First-principles data

[ωB97X-D3(BJ)] reactant complex of the gas-phase reaction Ru(dmbd)(CO)2 + Si(OH)(NH2)3 → RuH(OSi(NH2)3)(dmbd)(CO)2, singlet; second reactant: a molecular model of a silanol on nitride; surface modeled: silicon nitride; dmbd: 2,3-dimethylbutadiene: H-O distance (bond that the reaction breaks) = 0.97 Å, H-O Mayer bond order (bond that the reaction breaks) = 0.89, Ru-H distance (bond that the reaction forms) = 2.89 Å, Ru-H Mayer bond order (bond that the reaction forms) = 0.00, Ru-O distance (bond that the reaction forms) = 3.51 Å, Ru-O Mayer bond order (bond that the reaction forms) = 0.00